Simulation summary

compound & case & theory & remark & result \\
\hline
amorphous HfO$_2$ with an OH density of 6.7 nm⁻² and an adsorbed O-Ru(dmpd)* left by O-H* + Ru(dmpd)2 with loss of Hdmpd & reaction Ru(dmpd)* + H2 → RuH* + Hdmpd, 1.19 nm² surface unit cell & r2SCAN+rVV10 & a structure isn't fully relaxed; one patch of a glass that a learned potential made; the precursor's own reaction is doubtful; the reference surface relaxed to a lower form & bond distance of the new Ru-H bond in the final state 1.55 Å \\
clean Co(0001) surface & reaction Ru(acac)2(CO)2 → Ru(acac)2(CO)* + CO* (Ru(acac)2(CO)2 = bis(acetylacetonato)dicarbonylruthenium), 1.47 nm² surface unit cell & RPBE//r2SCAN+rVV10 & r2SCAN+rVV10 missed its lab check on barriers & E$_{TS}$ relative to the separated reactants 2.87 eV \\
clean W(110) surface & reaction C4H9S* → C4H9* + S* at a full inhibitor layer of butanethiol (bound by BuSH → C4H9S* + ½ H2; 6.1 per nm²), 1.48 nm² surface unit cell & r2SCAN+rVV10 & this method missed its lab check on layers' densities and losses; the products may lie far above their lowest places & reaction energy ΔE, products in the adsorbed state -0.39 eV \\
hydroxylated wurtzite ZnO(0001), with 5.6 bridging OH per nm² & tetrakis(dimethylamido)hafnium adsorbed on a full inhibitor layer of butanethiol (bound by BuSH + OH* → C4H9S* + H2O; 5.5 per nm²), less one molecule per cell,, 1.44 nm² cell & HSE06-D3(BJ)//r2SCAN+rVV10 & not checked against measurements; the polar slab has an unscreened field & molecular ΔE$_{ads}$ (negative for binding) -0.57 eV \\
clean (100)-oriented TiN surface & reaction C5H9O2* → C4H9* + CO2 at a full inhibitor layer of pivalic acid (bound by tBuCOOH → C5H9O2* + ½ H2; 3.9 per nm²), 1.78 nm² surface unit cell & transition-state theory on rev-vdW-DF2//r2SCAN+rVV10 & r2SCAN+rVV10 missed its lab check on layers' densities and losses; from a constrained structure, not a true saddle; its electronic state is in doubt; the path was followed in a higher electronic state; the saddle may be that of another motion; with estimated vibrations & Arrhenius E$_a$ of the forward reaction at 250 °C 3.13 eV; log10[k₊ (s⁻¹)] for the forward reaction at 250 °C -16.8; log10 of the backward rate constant (s⁻¹) at 250 °C 5.7 \\
a-MoO$_3$ with 4.1 OH/nm² (Mo native oxide model) & reaction [C2H5O]* + MoO2Cl2 → Cl* + [C2H5O]MoO2Cl at a full inhibitor layer of ethanol (bound by EtOH + OH* → C2H5O* + H2O; 3.4 per nm²), 1.46 nm² supercell, gas pressure 10 Pa & transition-state theory on optB88-vdW//r2SCAN+rVV10 & not checked against measurements; one patch of a glass that a learned potential made; with estimated vibrations & Arrhenius activation energy for desorption of the gaseous product at 400 °C 0.95 eV; log10 of the rate coefficient for desorption of the gaseous product in s⁻¹ at 400 °C 12.2 \\
disordered RuO2 layer on Ru(0001), with 3.8 OH per nm² (a model of ruthenium's native oxide) & reaction C5H7O2* + H2 → Hacac + H* at a full inhibitor layer of acetylacetone (enol) (bound by Hacac + OH* → C5H7O2* + H2O; 2.5 per nm²), 1.57 nm² cell & rev-vdW-DF2//r2SCAN+rVV10 & r2SCAN+rVV10 missed its lab check on layers' densities and losses; its electronic state is in doubt; one patch of a glass that a learned potential made & activation energy from the adsorbed state 1.31 eV; E$_{TS}$ relative to the separated reactants 1.21 eV; ΔE, separated reactants → adsorbed products 0.30 eV; reaction energy from the separated reactants to the separated products 1.62 eV; ΔE$_r$ for non-interacting reactants going to non-interacting products, with the surface annealed 1.02 eV; gaseous product desorption energy 1.31 eV \\
amorphous TiO$_2$ surface bearing 4.1 OH groups per nm² & TiCl4 adsorbed on a full inhibitor layer of (dimethylamino)trimethylsilane (bound by SiMe3(NMe2) + H* → SiC3H9* + C2H7N; 3.4 per nm²), less one molecule per cell,, 1.46 nm² supercell, gas pressure 10 Pa & transition-state theory on rev-vdW-DF2//r2SCAN+rVV10 & not checked against measurements; it binds more strongly between the inhibitors; one patch of a glass that a learned potential made; rates may be too high at low temperature; with estimated vibrations & log10 of the equilibrium fractional coverage of the molecular (non-dissociated) precursor state at 250 °C, ignoring its reactions -7.2 \\
amorphous Al2O3 with 7.2 OH per nm² & inhibitor layer of (3-aminopropyl)triethoxysilane (bound by APTES + H* → SiC7H18NO2* + C2H6O), 1.11 nm² cell & rev-vdW-DF2//r2SCAN+rVV10 & r2SCAN+rVV10 missed its lab check on layers' densities and losses; one more molecule would fit; one patch of a glass that a learned potential made; the slab has a lower form & stepwise reaction energy per added molecule for a coverage increase from 0 to 0.9 molecules/nm² -2.00 eV \\
NH$_2$/H-terminated Si(100)-(2×1) (one of each per dimer, all NH$_2$ on the same side of the dimer row) & reaction N-H* + MoO2Cl2 → N-MoO2Cl* + HCl, 1.18 nm² supercell, gas pressure 10 Pa & transition-state theory on HSE06-D3(BJ)//r2SCAN+rVV10 & not checked against measurements; the adsorbed by-product has given its proton to another atom & Arrhenius activation energy for desorption of the gaseous product at 250 °C 0.80 eV; log10 of the rate coefficient for desorption of the gaseous product in s⁻¹ at 250 °C 8.8 \\
amorphous SiO$_2$ surface bearing 4.1 OH groups per nm² & MoO2Cl2 adsorbed on a full inhibitor layer of (dimethylamino)dimethyl(octyl)silane (bound by SiMe2(nOct)(NMe2) + H* → SiC10H23* + C2H7N; 2.8 per nm²), less one molecule per cell,, 1.45 nm² surface unit cell & transition-state theory on r2SCAN+rVV10 & not checked against measurements; one patch of a glass that a learned potential made; the reference layer relaxed to a lower form; the slab has a lower form; with estimated vibrations & log10 of the first-order rate constant for molecular desorption in s⁻¹ at 250 °C 12.3 \\
clean Ru(0001) surface & tetrakis(dimethylamido)hafnium adsorbed on a full inhibitor layer of pentanenitrile (bound by BuCN → C5H8N* + ½ H2; 2.5 per nm²), less one molecule per cell,, 1.57 nm² supercell, gas pressure 10 Pa & transition-state theory on r2SCAN+rVV10 & not checked against measurements; with estimated vibrations & log10 of the equilibrium fractional coverage of the molecular (non-dissociated) precursor state at 250 °C, ignoring its reactions 0.0 \\
Si$_{0.5}$Ge$_{0.5}$(100) carrying OH on the Si and H on the Ge of each dimer, alternately on either side of the row & reaction O-H* + MoCl5 → O-MoCl4* + HCl, 1.22 nm² supercell, gas pressure 10 Pa & transition-state theory on rev-vdW-DF2//r2SCAN+rVV10 & this method missed its lab check on sticking probabilities; one random arrangement of the alloy & log₁₀ of the net reaction rate per surface site (s⁻¹) at 150 °C, side reactions ignored 4.2; log₁₀ of the net reaction rate per surface site (s⁻¹) at 250 °C, side reactions ignored 4.1; log₁₀ of the net reaction rate per surface site (s⁻¹) at 350 °C, side reactions ignored 4.1; log₁₀ of the net reaction rate per surface site (s⁻¹) at 450 °C, side reactions ignored 4.0 \\
clean Cu(111) surface & (cyclopentadienyl)trimethoxohafnium adsorbed on a full inhibitor layer of aniline (bound by aniline → C6H6N* + ½ H2; 5.4 per nm²), 1.48 nm² surface unit cell & r2SCAN+rVV10 & - & interatomic distance of the closest molecule–inhibitor hydrogen–hydrogen pair 2.23 Å; z(Hf, precursor) − z(top heavy atom, undisturbed layer) 3.9 Å; net QTAIM (Bader) charge of the adsorbed species -0.01 e \\
clean Rh(111) surface & reaction Hf(NMe2)4 → Hf(NMe2)3* + NMe2* (Hf(NMe2)4 = tetrakis(dimethylamido)hafnium) at a full inhibitor layer of aniline (bound by aniline → C6H6N* + ½ H2; 3.0 per nm²), 0.99 nm² supercell, gas pressure 10 Pa & transition-state theory on optB88-vdW//r2SCAN+rVV10 & not checked against measurements; an unconfirmed saddle; its electronic state is in doubt; r2SCAN+rVV10's magnetism here may be an artefact; the inhibitors move aside, over an unknown barrier; the product can fall back, so it assumes a further step that takes 1 s; with estimated vibrations & log₁₀ of the net reaction rate per surface site (s⁻¹) at 150 °C, side reactions ignored -12.7; log₁₀ of the net reaction rate per surface site (s⁻¹) at 250 °C, side reactions ignored -14.1; log₁₀ of the net reaction rate per surface site (s⁻¹) at 350 °C, side reactions ignored -15.0 \\
bare Mo(110) & reaction C2H5S* → C2H4 + SH* at a full inhibitor layer of diethyl disulfide (bound by Et2S2 → 2 C2H5S*; 2.6 per nm²), 1.54 nm² cell & RPBE//r2SCAN+rVV10 & r2SCAN+rVV10 missed its lab check on layers' densities and losses; from a constrained structure, not a true saddle; the saddle may be that of another motion & E$_a$ 1.36 eV \\
amorphous Si$_3$N$_4$ functionalized with fluorine at 4.3 atoms/nm² and NH at 4.3 groups/nm² & reaction N-H* + Ru(PhEt)(Et-chd) → N-Ru(Et-chd)(PhEt·H)* (Ru(PhEt)(Et-chd) = (1-ethyl-1,4-cyclohexadiene)(ethylbenzene)ruthenium), 1.16 nm² supercell, gas pressure 10 Pa & transition-state theory on optB88-vdW//r2SCAN+rVV10 & r2SCAN+rVV10 missed its lab check on sticking probabilities; a higher saddle may lie on the way; a lower path may exist; crowded by its periodic images; its edge-sharing tetrahedra may be unusually reactive; one patch of a glass that a learned potential made; the product can fall back, so it assumes a further step that takes 1 s; the slab has a lower form; with estimated vibrations & log₁₀ of the net reaction rate per surface site (s⁻¹) at 150 °C, side reactions ignored -13.2; log₁₀ of the net reaction rate per surface site (s⁻¹) at 250 °C, side reactions ignored -13.5; log₁₀ of the net reaction rate per surface site (s⁻¹) at 350 °C, side reactions ignored -13.8; log₁₀ of the net reaction rate per surface site (s⁻¹) at 450 °C, side reactions ignored -14.1 \\
amorphous Ta$_2$O$_5$ surface bearing 4.7 OH groups per nm² & MoCl5 adsorbed on a full inhibitor layer of ethanol (bound by EtOH + OH* → C2H5O* + H2O; 4.7 per nm²), less one molecule per cell,, 1.27 nm² surface unit cell & transition-state theory on r2SCAN+rVV10 & not checked against measurements; it binds more strongly between the inhibitors; one patch of a glass that a learned potential made; rates may be too high at low temperature; the slab has a lower form; with estimated vibrations & log10 of the frequency factor for molecular desorption in s⁻¹ at 400 °C 16.3; log10 of the first-order rate constant for molecular desorption in s⁻¹ at 250 °C 5.6; log10 of the first-order rate constant for molecular desorption in s⁻¹ at 400 °C 8.0; log10 of the first-order rate constant for molecular desorption in s⁻¹ at 550 °C 9.5 \\